Simulation summary

4H-carborundum, carbon divacancy (V_C–V_C), 4H polytype, charge +1, spin 1/2, on the hexagonal site of C and the quasi-cubic site of C, about Cs symmetry, nucleus: Si with 3 C at 1.87 to 1.91 Å and 1 Si at 2.62 Å, with the most spin, mean of 2 alike by DD-PBE0 on HSE06 geometries (remark: the isotropic part lacks core polarization) -> isotropic ²⁹Si hyperfine coupling a -213 MHz, axial ²⁹Si hyperfine coupling b (A∥ = a + 2b) -29.5 MHz
beta-trisilicon tetranitride, Fe on the Si site (Fe_Si), charge 0, spin 2, about Cs symmetry, nucleus: Si with 4 N at 1.73 Å, 3.05 Å from the atom with the most spin by PBEsol on HSE06 geometries (remark: the ground state is unsure; the isotropic part lacks core polarization) -> isotropic ²⁹Si hyperfine coupling a -3.38 MHz, axial ²⁹Si hyperfine coupling b (A∥ = a + 2b) -0.59 MHz
elemental silicon (Si), Y in an interstitial position (Y_i), charge +1, spin 1, about C3v symmetry, nucleus: Si with 4 Si at 2.31 to 2.55 Å and 1 Y at 2.57 Å, 2.57 Å from the atom with the most spin, mean of 3 alike by DD-PBE0 on HSE06 geometries (remark: the ground state is unsure; the isotropic part lacks core polarization) -> isotropic ²⁹Si hyperfine coupling a -36.8 MHz, axial ²⁹Si hyperfine coupling b (A∥ = a + 2b) -1.31 MHz
Si2N2O (space group Cmc21), B on Si's site next to interstitial H, charge -1, spin 1/2, about C1 symmetry, nucleus: Si with 1 O at 1.64 Å and 3 N at 1.71 to 1.74 Å, 2.82 Å from the atom with the most spin by r2SCAN on HSE06 geometries (remark: this charge is never the stable one; the isotropic part lacks core polarization) -> isotropic ²⁹Si hyperfine coupling a -2.73 MHz, axial ²⁹Si hyperfine coupling b (A∥ = a + 2b) -0.49 MHz
α-quartz silicon(IV) oxide (space group P3221), defect pair of Sn on the Si site and B on the Si site (Sn_Si–B_Si), charge 0, spin 1/2, about C1 symmetry, nucleus: Si with 4 O at 1.60 to 1.62 Å, 3.44 Å from the atom with the most spin by DD-PBE0 on HSE06 geometries (remark: the isotropic part lacks core polarization) -> isotropic ²⁹Si hyperfine coupling a 0.82 MHz, axial ²⁹Si hyperfine coupling b (A∥ = a + 2b) -0.29 MHz
zircon-type hafnium(IV) silicate, Ge on the Hf site (Ge_Hf), charge -1, spin 1/2, about C2v symmetry, nucleus: Si with 4 O at 1.62 to 1.63 Å, 3.7 Å from the atom with the most spin, mean of 2 alike by HSE06 (remark: this charge is never the stable one; the isotropic part lacks core polarization) -> isotropic ²⁹Si hyperfine coupling a -13.1 MHz, axial ²⁹Si hyperfine coupling b (A∥ = a + 2b) -1.55 MHz
zinc-blende Si0.5Ge0.5, Cu on the Si site (Cu_Si), an ordered alloy, charge 0, spin 1/2, about Cs symmetry, nucleus: Si with 4 Ge at 2.40 to 2.41 Å, 2.4 Å from the atom with the most spin by DD-PBE0 on HSE06 geometries (remark: not the lowest state that a search found; not HSE06's ground state; probably depends on the cell's size; a mean over unlike nuclei or directions; sensitive to the k-mesh; the isotropic part lacks core polarization) -> isotropic ²⁹Si hyperfine coupling a -8.73 MHz, axial ²⁹Si hyperfine coupling b (A∥ = a + 2b) -3.77 MHz